formula, system, theory, remark, core-level Al 2p3/2 binding-energy shift (relative to the substrate's own line) [eV]
OH-terminated amorphous Al2O3 (7.2 OH nm⁻²), "surface Al atom (bonded to 4 O, and to O of the adsorbate; 1.6 Å below the adsorbate-free surface's top heavy atom) beside intact adsorbed Hf(OMe)4, adsorption density 0.90 nm⁻²", HSE06 ΔSCF on r²SCAN+rVV10 geometries, "its lab check passed, but had no case like this; one small patch, and a learned potential made the glass; the surface is metastable, as it has a lower form; partly dissociated, with a bond stretched by over 18%; a bond of the surface opens", 0.42